rutile SnO₂ (space group P4₂/mnm), N_O defect | HSE (remark: N_O(+4) may not be converged; the host may rearrange around N_O(+4)) | transition level above valence band (+4/0): 0.78 eV | transition level below conduction band (+4/0): 2.07 eV
YWB4 (space group Pbam), C on B's site, site 4h at 0.13 0.97 0.5 | r2SCAN with HSE06 band edges | transition level above valence band (+1/0): 0.42 eV | transition level below conduction band (+1/0): 0.01 eV
BaBiSbO₆ (space group P3̄1c), N_O defect | HSE | transition level above valence band (0/-1): 2.25 eV | transition level below conduction band (0/-1): 1.11 eV
6H-SiC, As_Si defect, 2b position, fractional coordinates 1/3, 2/3, 0.83 | r2SCAN with HSE06 band edges (remark: further charges may be stable) | transition level above valence band (+1/0): 2.83 eV | transition level below conduction band (+1/0): 0.08 eV; vs measured: SiC (4H, P63mc): defect level below the conduction band 127 meV (for As, donor, cubic site), defect level below the conduction band 67 meV (for As, donor, hexagonal site, Hall effect)
ZnGaON (space group Pca2₁), Al_Zn defect | HSE | transition level above valence band (+1/0): 2.65 eV | transition level below conduction band (+1/0): 0.03 eV
SrBi2Nb2O9 (space group Cmc21), Nb vacancy | HSE | transition level above valence band (+1/0): 0.95 eV | transition level below conduction band (+1/0): 2.69 eV | transition level above valence band (0/-1): 1.45 eV | transition level below conduction band (0/-1): 2.18 eV | transition level above valence band (-1/-2): 1.69 eV | transition level below conduction band (-1/-2): 1.95 eV
hexagonal Y2O2S (space group P-3m1), interstitial Y | HSE | transition level above valence band (0/-1): 4.13 eV | transition level below conduction band (0/-1): 0.01 eV | transition level above valence band (-1/-2): 4.14 eV | transition level below conduction band (-1/-2): 0.00 eV
zinc-blende GaN (space group F-43m), Si on Ga's site | r2SCAN with HSE06 band edges | transition level above valence band (+1/0): 2.98 eV | transition level below conduction band (+1/0): 0.02 eV; vs measured: GaN (P63mc): defect level below the conduction band 30.19 meV (for Si, donor); GaN (wurtzite, P63mc): defect level below the conduction band 29 meV (for Si, donor, infrared spectroscopy)
m-HfO₂, Sr_Hf–Ti_Hf pair | HSE (remark: the host may rearrange around Sr_Hf–Ti_Hf(+1); a lower state of Sr_Hf–Ti_Hf(+1) may be missing; the host may rearrange around Sr_Hf–Ti_Hf(0)) | transition level above valence band (+1/0): 0.48 eV | transition level below conduction band (+1/0): 5.21 eV
Sr₆YRh(BO₃)₆ (space group R3̄), V_O defect, 18f (0.01, 0.26, 0.19) | DD-RSH-CAM (remark: further charges may be stable) | transition level above valence band (+2/+1): 3.60 eV | transition level below conduction band (+2/+1): 3.35 eV | transition level above valence band (+1/0): 6.30 eV | transition level below conduction band (+1/0): 0.65 eV
Ag2InGaS4 (space group I-4), interstitial H | HSE | transition level above valence band (+1/0): 1.80 eV | transition level below conduction band (+1/0): 0.03 eV | transition level above valence band (0/-1): 1.83 eV | transition level below conduction band (0/-1): 0.00 eV
Mg₂CdZnSe₄ (space group I4̄2m), Mg_Zn defect | DD-RSH-CAM (remark: further charges may be stable) | transition level above valence band (+2/0): 0.14 eV | transition level below conduction band (+2/0): 3.31 eV